Calculated properties

r2SCAN+rVV10 predicts that GaGeNaSe4 (#82) has a B_0 of 26 GPa.
r2SCAN+U gives NiO2Pt (#53) a B_0 of 176 GPa.
r2SCAN+U predicts that Cu3O4Ti (#12) has a B_0 of 109 GPa.
DFT-r2SCAN predicts that TiAl4 (I4/m) (no spin) has a B_0 of 105 GPa.